First-principles data

Formula  Symmetry  Case  Functional  Result
CuHf₂LaN₄  Cmcm, no. 63  lanthanum on the hafnium site (La_Hf)  r²SCAN with HSE06 band edges  transition level above valence band (0/-1) 0.00 eV; transition level below conduction band (0/-1) 1.00 eV
ordered CuIn₀.₅Al₀.₅Se₂(101) slab  I4̄, no. 82  top layer Se, then Al, from the bulk band edges  r2SCAN  ionization energy 5.30 eV